Calculated properties

Crystal, Symmetry, Case, Method, Remark, Result
TaCu2Al, P4/mmm, -, r2SCAN, -, formation energy -0.13 eV per atom
monoclinic Pt2Pd2Ni5(100) slab, C2/m, 15.6 Å film, HSE06, -, density of states within about 0.2 eV of the Fermi level 0.266 states/eV per atom; spin polarisation near the Fermi level -27.03 %; largest spin moment on one atom 1.313 μB
HfZrGe2As2, P4mm, "neutral As vacancy (5-fold site), 24-atom cell", HSE12, -, density of states within about 0.4 eV of the Fermi level 0.280 states/eV per atom
GaAlAsSb, Pmm2, "(100) surface, 10.5 Å film", HSE06, -, mean distance to the nearest neighbour 2.518 Å; distance between the film's outermost nuclei 9.101 Å; shortest distance between two atoms 2.428 Å
Zr4AlAs, P4/mcc, -, HSE06, -, density of states within about 0.4 eV of the Fermi level 0.474 states/eV per atom
Ba2LaFe3O9, P-3m1, "neutral Fe vacancy (site 1 of 2), 45-atom cell", HSE06, -, density of states within about 0.4 eV of the Fermi level 0.056 states/eV per atom; spin polarisation near the Fermi level 99.75 %; net spin moment of the cell 31 μB; largest spin moment on one atom 3.770 μB
SrPdP, P-6m2, "(11-20) surface, 8.2 Å film", r2SCAN, -, computed band gap 0.00 eV
cubic Ti6In2O(111) slab, Fm-3m, 9.5 Å film, HSE06, doubtful: it includes the strain energy of another functional's geometry, surface energy 2.12 J/m²
cubic Ca2AuAg, Fm-3m, "copper on the gold site, 1 in 8", PBEsol, -, substitution energy 1.57 eV
hexagonal Ti4AlGeC2, P-6m2, "silicon on the germanium site, 1 in 4", LDA, -, density of states within about 0.4 eV of the Fermi level 0.403 states/eV per atom
rhombohedral CdAlSbSe(11-20) slab, R3m, 10.8 Å film, r2SCAN, -, surface energy 0.48 J/m²
Ti4Fe5Al, P4/mmm, "neutral Al vacancy, 40-atom cell, from the pure elements", PBEsol, -, formation energy 4.66 eV
NiAs-type NbS, P63/mmc, "tungsten on the niobium site, 1 in 24", r²SCAN+SOC, -, density of states within about 0.4 eV of the Fermi level 0.605 states/eV per atom
tetragonal YbCu2Si2(100) slab, I4/mmm, 7.8 Å film, v2-sregTM, -, work function 4.24 eV
6H-Ba4Ta2O9, P63/m, "bromine on the oxygen site (4-fold site), 1 in 18", r2SCAN, -, net spin moment of the cell 1 μB
rhombohedral Ba3Ru2O8, R-3m, -, r2SCAN, -, spin polarisation near the Fermi level -88.92 %; largest spin moment on one atom 0.573 μB
U2PN2, P-3m1, "Se substituting for P, 1 in 6", PET-OMat-S (machine-learned potential), -, substitution energy -0.38 eV
Ta2Mo3S10, -, "neutral sulfur-on-molybdenum antisite defect (site 3 of 3) in a sheet, 30-atom cell", r2SCAN, -, height between the outermost atoms 3.346 Å; mean outward shift of the defect site's first shell of neighbours 0.133 Å; largest shift of a host atom 0.257 Å
AgZnIn, P3m1, "neutral In-on-Zn antisite, 27-atom cell", HSE06, -, density of states within about 0.4 eV of the Fermi level 0.294 states/eV per atom
tetragonal Sr4Mg3Al, P4/mmm, "neutral magnesium vacancy (14-fold site), 32-atom cell, from the pure elements", PET-MAD-S 1.6 (machine-learned potential), -, formation energy 0.49 eV
orthorhombic Sr2Rh4BiSb3, C222, "neutral antimony vacancy (5-fold site), 30-atom cell", MS-B86bl, -, density of states within about 0.4 eV of the Fermi level 0.591 states/eV per atom
rhombohedral InGa4NAs4(11-20) slab, R3m, 3.9 Å film, r2SCAN, -, computed smallest direct gap 2.263 eV
orthorhombic Ru2SnPb3, Fmm2, -, HSE06, -, density of states within about 0.4 eV of the Fermi level 0.532 states/eV per atom; shear modulus (Hill average) 51.89 GPa; Young's modulus (Hill average) 135.0 GPa; highest zone-centre vibration of the computed cell 198.8 cm⁻¹; energy of mixing from RuSn2 and RuPb2 in the I4/mcm structure 13.54 meV/atom; Poisson's ratio (Hill average) 0.301
monoclinic GaAl4PSb4, Cm, "neutral aluminum vacancy (next to 1 P and 3 Sb), 30-atom cell", HSE06, -, computed widest gap near the Fermi level 0.514 eV; computed gap between filled and empty levels 0.000 eV